Calculated properties

(10-11) rhombohedral scandium oxide Sc2O3 surface [R-3c, #167], film thickness 4.4 Å
functional: DFT (PBE)
mean nearest-neighbor separation: 1.999 Å
film thickness measured between the outermost atomic centers: 2.772 Å
shortest interatomic distance: 1.964 Å

(11-20) hexagonal La2O3 surface, film thickness 9.8 Å
functional: DFT (PBEsol)
mean nearest-neighbor separation: 2.321 Å
film thickness measured between the outermost atomic centers: 7.927 Å
shortest interatomic distance: 2.228 Å

(0001) hexagonal tantalum germanide TaGe2 surface [P6222, #180], film thickness 4.5 Å
functional: DFT (PBEsol)
mean nearest-neighbor separation: 2.627 Å
film thickness measured between the outermost atomic centers: 2.513 Å
shortest interatomic distance: 2.627 Å

(100) monoclinic hafnium titanium oxide HfTiO4 surface [C2/m, #12], film thickness 15.0 Å
functional: DFT (PBEsol)
mean nearest-neighbor separation: 1.962 Å
film thickness measured between the outermost atomic centers: 13.89 Å
shortest interatomic distance: 1.907 Å

(110) chalcopyrite MgSiP2 surface [I-42d, #122], film thickness 12.2 Å
functional: DFT (PBEsol)
mean nearest-neighbor separation: 2.292 Å
film thickness measured between the outermost atomic centers: 10.98 Å
shortest interatomic distance: 2.126 Å

(11-20) hexagonal WN surface [P-6m2, #187], film thickness 8.6 Å
functional: DFT (PBE)
mean nearest-neighbor separation: 2.137 Å
film thickness measured between the outermost atomic centers: 7.038 Å
shortest interatomic distance: 2.096 Å

IrCoSi2 [P21], (100) surface, 4.6 Å film
functional: DFT (PBEsol)
mean nearest-neighbor separation: 2.329 Å
film thickness measured between the outermost atomic centers: 2.950 Å
shortest interatomic distance: 2.285 Å

(10-11) hexagonal nickel molybdenum silicide Ni6MoSi6 surface [P6/mmm, #191], film thickness 11.0 Å
functional: DFT (PBE)
mean nearest-neighbor separation: 2.343 Å
film thickness measured between the outermost atomic centers: 9.619 Å
shortest interatomic distance: 2.266 Å

WTi3C4 [R-3m], (11-20) surface, 6.1 Å film
functional: DFT (PBEsol)
mean nearest-neighbor separation: 2.027 Å
film thickness measured between the outermost atomic centers: 4.649 Å
shortest interatomic distance: 1.996 Å

TaW3Mo [Fmm2], (010) surface, 9.0 Å film
functional: r2SCAN meta-GGA
mean nearest-neighbor separation: 2.705 Å
film thickness measured between the outermost atomic centers: 6.967 Å
shortest interatomic distance: 2.682 Å

(001) beta-Ga2O3 surface [C2/m, #12], film thickness 11.3 Å
functional: DFT (PBEsol)
mean nearest-neighbor separation: 1.850 Å
film thickness measured between the outermost atomic centers: 10.39 Å
shortest interatomic distance: 1.795 Å

(110) tetragonal Hf5CN4 surface [I4/m, #87], film thickness 5.1 Å
functional: DFT (PBE)
mean nearest-neighbor separation: 2.148 Å
film thickness measured between the outermost atomic centers: 4.043 Å
shortest interatomic distance: 2.119 Å

CoCuAl2 [Pmc21], (010) surface, 10.2 Å film
functional: DFT (PBE)
mean nearest-neighbor separation: 2.448 Å
film thickness measured between the outermost atomic centers: 9.171 Å
shortest interatomic distance: 2.411 Å

(11-20) rhombohedral sodium indium selenide NaInSe2 surface [R-3m, #166], film thickness 4.0 Å
functional: DFT (PBEsol)
mean nearest-neighbor separation: 2.670 Å
film thickness measured between the outermost atomic centers: 2.493 Å
shortest interatomic distance: 2.599 Å

(11-20) trigonal Si2CGe surface [P3m1, #156], film thickness 3.5 Å
functional: DFT (PBE)
mean nearest-neighbor separation: 1.938 Å
film thickness measured between the outermost atomic centers: 2.892 Å
shortest interatomic distance: 1.782 Å

(11-20) rhombohedral magnesium mercury sulfide MgHgS2 surface [R3m, #160], film thickness 6.1 Å
functional: DFT-LDA
mean nearest-neighbor separation: 2.398 Å
film thickness measured between the outermost atomic centers: 4.477 Å
shortest interatomic distance: 2.361 Å

PbBi [P4/mmm], (110) surface, 4.9 Å film
functional: DFT (PBEsol)
mean nearest-neighbor separation: 3.188 Å
film thickness measured between the outermost atomic centers: 2.158 Å
shortest interatomic distance: 3.118 Å

TlAlPAs [P3m1], (11-20) surface, 12.3 Å film
functional: r2SCAN meta-GGA
mean nearest-neighbor separation: 2.453 Å
film thickness measured between the outermost atomic centers: 11.35 Å
shortest interatomic distance: 2.324 Å

(11-20) rhombohedral cadmium manganese sulfide CdMnS2 surface [R3m, #160], film thickness 6.1 Å
functional: DFT (PBE)
remark: not the ground state
mean nearest-neighbor separation: 2.395 Å
film thickness measured between the outermost atomic centers: 4.447 Å
shortest interatomic distance: 2.327 Å

(001) tetragonal Ni-Cu compound NiCu surface [P4/nmm, #129], film thickness 21.1 Å
functional: DFT (PBEsol)
mean nearest-neighbor separation: 2.454 Å
film thickness measured between the outermost atomic centers: 19.31 Å
shortest interatomic distance: 2.427 Å

Pd2GeSi [Pmn21], (100) surface, 3.5 Å film
functional: DFT (PBEsol)
mean nearest-neighbor separation: 2.330 Å
film thickness measured between the outermost atomic centers: 2.326 Å
shortest interatomic distance: 2.269 Å

MgZnTe2 [P3m1], (11-20) surface, 11.2 Å film
functional: DFT (PBE)
mean nearest-neighbor separation: 2.682 Å
film thickness measured between the outermost atomic centers: 9.520 Å
shortest interatomic distance: 2.599 Å

(001) tetragonal Ti3CN2 surface [I4/mmm, #139], film thickness 6.4 Å
functional: DFT (PBEsol)
mean nearest-neighbor separation: 2.067 Å
film thickness measured between the outermost atomic centers: 4.342 Å
shortest interatomic distance: 2.016 Å

TiO2 [Pnma], (010) surface, 7.5 Å film
functional: DFT (PBEsol)
mean nearest-neighbor separation: 1.809 Å
film thickness measured between the outermost atomic centers: 6.010 Å
shortest interatomic distance: 1.802 Å

CdSbS2Br [C2/m], (010) surface, 3.9 Å film
functional: DFT (PBEsol)
mean nearest-neighbor separation: 2.514 Å
film thickness measured between the outermost atomic centers: 2.974 Å
shortest interatomic distance: 2.444 Å

(11-20) Föppl-structure LiO surface, film thickness 7.9 Å
functional: DFT (PBE)
mean nearest-neighbor separation: 1.752 Å
film thickness measured between the outermost atomic centers: 6.341 Å
shortest interatomic distance: 1.545 Å

(111) fluorite CaF2 surface, film thickness 15.6 Å
functional: DFT (PBEsol)
mean nearest-neighbor separation: 2.343 Å
film thickness measured between the outermost atomic centers: 14.12 Å
shortest interatomic distance: 2.335 Å

(110) chalcopyrite GaAgS2 surface, film thickness 6.0 Å
functional: DFT (PBEsol)
mean nearest-neighbor separation: 2.299 Å
film thickness measured between the outermost atomic centers: 4.783 Å
shortest interatomic distance: 2.200 Å

BiSbS2I2 [Pmn21], sheet, 1 layer
functional: PBE+D3(BJ)
mean nearest-neighbor separation: 2.757 Å
geometric thickness (center to center of the outermost atoms): 6.895 Å
lattice parameter a: 4.100 Å
unit-cell edge length b: 10.32 Å

ZnTe [F-43m], (110) surface, 4.4 Å film
functional: DFT (PBE)
mean nearest-neighbor separation: 2.595 Å
film thickness measured between the outermost atomic centers: 2.633 Å
shortest interatomic distance: 2.595 Å

trigonal Pt3Se4Te2 [P3m1, #156], 2D slab, thickness 1 layer
functional: PBE+D3(BJ)
mean nearest-neighbor separation: 2.579 Å
geometric thickness (center to center of the outermost atoms): 12.61 Å
lattice parameter a: 3.855 Å

(11-20) rhombohedral Bi surface [R-3m, #166], film thickness 9.2 Å
functional: DFT (PBE)
mean nearest-neighbor separation: 3.063 Å
film thickness measured between the outermost atomic centers: 6.700 Å
shortest interatomic distance: 3.059 Å